Calculated properties

* 4H-SiC, Ru incorporated on the C sublattice, polytype 4H, C_k site, neutral charge state, directional average: r2SCAN + T-matrix and Boltzmann transport (remark: this method missed its lab check) κph (T = 300 K, n_def = 1 × 10¹⁷ cm⁻³) 424 W/m-K, κph (T = 300 K, n_def = 1 × 10¹⁸ cm⁻³) 405 W/m-K, lattice thermal conductivity κl (300 K, 1e19 defects/cm³) 326 W/m-K, lattice thermal conductivity κL (300 K, 1e20 defects/cm³) 157 W/m-K
* AlAs, Li incorporated on the Al sublattice, defect charge -2, concentration 1e20 cm⁻³, carrier-phonon scattering not included: r2SCAN + T-matrix and Boltzmann transport (remark: this method missed its lab check on dopants that give free carriers; the change in the bonds probably reaches beyond the atoms calculated) κL (300 K, defect mass perturbation only) 86.5 W/m-K